bare C54-TiSi2(001), surface Ti atom (bonded to H and 7 Si, and to Si of the adsorbate; level with the adsorbate-free surface's top heavy atom) beside intact adsorbed SiH2(NHtBu)2, coverage 0.64 per nm²
functional: PBEsol ΔSCF on r2SCAN+rVV10 geometries
remark: its lab check passed, but had no case like this; the thin slab distorts; the surface is metastable, as it has a lower form; at best metastable, as a reacted form is lower
Ti 2p3/2 binding energy shift relative to the substrate peak: 0.45 eV

hydroxylated anatase TiO2(001), with 4.7 terminal OH per nm², surface Ti atom (bonded to 5 O, and to O of the adsorbate; 1.5 Å below the adsorbate-free surface's top heavy atom) beside the adsorbed product of the step O-H* + MoO2Cl2 → O-MoO2Cl* + HCl, coverage 0.78 per nm²
functional: HSE06 ΔSCF on r2SCAN+rVV10 geometries
remark: its lab check passed, but had no case like this; the real surface's full reconstruction is left out; the product may have lower forms; less sure for a transition metal in a compound
Ti 2p3/2 binding energy shift relative to the substrate peak: -0.04 eV